Computed values

crystal & space group & theory & result \\
\hline
Ba2CuIn & Fm-3m & PET-OMAD-S (machine-learned potential) & lowest optical phonon at the zone centre (negative if imaginary) 38.87 cm⁻¹ \\
NbTaTe2 & P-62m & r2SCAN meta-GGA & volume 21.5 Å³ per atom \\
Zn4LaCd & P4/mmm & DFT (PBEsol) & lowest optical phonon at the zone centre (negative if imaginary) 53.72 cm⁻¹ \\
CoGe2RuSr & I-4m2 & HISS & calculated band gap 0.00 eV \\
Al3As2GaN2 & Cmm2 & HSE06 hybrid DFT & energy of formation -0.53 eV per atom \\
Fe2GeZn2 & P-3m1 & r2SCAN meta-GGA & lowest optical phonon at the zone centre (negative if imaginary) 42.36 cm⁻¹ \\
AuCuSn & F-43m & r²SCAN-L & density of states within about 0.2 eV of the Fermi level 0.352 states/eV per atom; mean Fermi velocity 11.73 10⁵ m/s \\
CsNaS & P63/mmc & r2SCAN meta-GGA & mean lattice thermal conductivity at 300 K 1.430 W/(m K); lattice thermal conductivity across the c axis at 300 K 1.671 W/(m K); lattice thermal conductivity along the c axis at 300 K 0.949 W/(m K); mean lattice thermal conductivity at 300 K with a single isotope of each element 1.432 W/(m K) \\